Computed values

Within HSE06 + spin-orbit coupling, electron carriers in PTa [I4₁md, no. 109] is found to have a max. power factor/τ (T = 300 K) of 30 ×10¹⁰ W/(m K² s), a max. power factor/τ (T = 600 K) of 82 ×10¹⁰ W/(m K² s) and a max. power factor/τ (T = 900 K) of 110 ×10¹⁰ W/(m K² s).